## Cr2Rh2C (R-3m)
r2SCAN results
volume: 11.3 Å³/atom

## LiC3H2N7·H2O (P-1)
r2SCAN+rVV10 results
density: 1.74 g/cm³
energy above competing phases: 234 meV/atom
cohesive energy: 4.62 eV/atom

## BaSn3S4 (Pm)
the RPA on formation and cohesion (on r2SCAN's orbitals) results
remark: from white Sn
formation energy by the RPA: -0.99 eV per atom

## AlB2-type scandium diboride, (10-12) surface
r2SCAN results
surface energy: 3.07 J/m2

## LiPN2 (I-42d)
derived from diffusion Monte Carlo on cohesion (with LDA's fixed nodes) and from the RPA on formation and cohesion (on r2SCAN's orbitals) results
shortfall of the RPA's cohesive energy: 0.21 eV per atom

## SrMn2As2 (I4/mmm)
HSE06 results
calculated least direct gap: 1.38 eV

## Sb4Se3S3 (Pmc21)
r2SCAN+rVV10 results
density: 5.09 g/cm³
energy above competing phases: 1 meV/atom
cohesive energy: 3.15 eV/atom

## lithium nitridoborate (I4_1/amd)
r2SCAN results
shear modulus: 45 GPa
Young's modulus: 113 GPa

## ReRh2Pt2 (C2/m), (101) surface
r2SCAN results
surface energy: 2.53 J/m2

## CrB-type tantalum monoboride, (111) surface
r2SCAN results
work function: 4.33 eV
measured: TaB (Cmcm): work function 2.89 eV

## Fe3Pt4Al (P4/mmm)
r2SCAN results
volume: 14.0 Å³/atom

## CsCrV2O7 (P2/c)
r2SCAN+U results
volume: 13.3 Å³/atom